First-principles data

r2SCAN with HSE06 band edges run on KSnPS4 (P2_1/c), S self-interstitial (S(i)) (remark: further charges may be stable) finished: (0/−2) transition level above the valence band = 1.85 eV, (0/−2) transition level below the conduction band = 0.71 eV
r2SCAN with HSE06 band edges run on NaCuZrS3 (Cmcm), Zr-site Al (Al(Zr)), in the growth environment that most promotes this defect finished: E_f(q = +1, EF = E_VBM) = 1.89 eV, E_f(q = 0, EF = E_VBM) = 1.69 eV, E_f(q = -1, EF = E_VBM) = 1.70 eV
r2SCAN run on wolframite-type ScNbO4 (P2/c), neutral Nb vacancy, Nb-rich finished: formation energy without structural relaxation = 19.14 eV, net magnetic moment change Δμ = 1 μB
r2SCAN+rVV10 run on Ge5As2Te8 (P-3m1), neutral Ge vacancy defect (Vac(Ge)), 2d position, fractional coordinates 1/3, 2/3, 0.74, germanium-rich environment (remark: Another defect let the crystal relax to a form that is 7 meV per atom lower, so the crystal is unstable at 0 K, and these numbers are for the undistorted form) finished: formation energy without structural relaxation = 0.34 eV, net magnetic moment change Δμ = 0.0 μB